DFT results

MACE-MPA-0 (machine-learned potential) run on MnFe2Ni9 in P-3m1 finished: elastic constant C44 = 88.22 GPa, Poisson's ratio (Hill) = 0.289, polycrystalline longitudinal sound velocity = 6.306 km/s, S-wave velocity of the polycrystalline material = 3.436 km/s, Debye temperature derived from elastic moduli = 509.2 K